rutile SnO2 (space group P42/mnm), Au on Sn's site, charge 0, spin 1/2, about C2h symmetry, nucleus: Sn with 6 O at 2.05 to 2.07 Å, 5.73 Å from the atom with the most spin, mean of 4 alike by r2SCAN on HSE06 geometries (remark: the isotropic part lacks core polarization) => isotropic ¹¹⁹Sn hyperfine coupling a 7.35 MHz, axial ¹¹⁹Sn hyperfine coupling b (A∥ = a + 2b) 0.24 MHz